Computed values

optB88-vdW predicts that pyrite-type iridium oxide has an electronic density of states near the Fermi level (within about 0.4 eV) of 0.633 states/eV per atom, a Voigt–Reuss–Hill shear modulus of 142.2 GPa, a polycrystalline Young's modulus (Hill) of 368.9 GPa, an E − E$_{rutile}$ of 42.66 meV atom⁻¹, a Poisson's ratio (Voigt–Reuss–Hill average) of 0.297 and a polycrystalline P-wave velocity of 6.270 km s⁻¹.
PBE+D3(BJ) predicts that 1T-titanium diselenide ((0001)-plane biaxial strain: +3%) has a strain perpendicular to the (0001) plane of -1.448 %.
DFT (PBEsol) gives TiCoMoAl (F-43m) (on the lattice of TiWMoAl) an electronic density of states near the Fermi level (within about 0.2 eV) of 1.101 states/eV per atom, a spin polarization near the Fermi level of -12.73 % and a highest spin moment of any atom of 1.496 μ_B.
PBE+D3 gives a two-dimensional (2D) nanosheet of SrSn$_3$O$_4$ (remark: doubtful) an electron affinity χ of 2.7 eV.